{"compound": "amorphous HfSiO₄ network", "system": "reaction Hf-O + HCl → Hf-Cl + H-O of one molecule with one Hf-O bond, at one 2.16 Å bond picked as typical, with the attacked Hf bonded to 7 O, and the leaving O to 1 Si and 2 Hf at angles of 91° and 137° to the bond, in the product", "method": "r2SCAN+rVV10", "remark": "a learned potential made the glass; the attacked bond doesn't fully break", "Bader charge of the attacked Hf [e]": 2.62, "Bader charge of the leaving O [e]": -1.46, "Bader charge of the molecule's Cl [e]": -0.64, "Bader charge of the transferred H [e]": 0.61}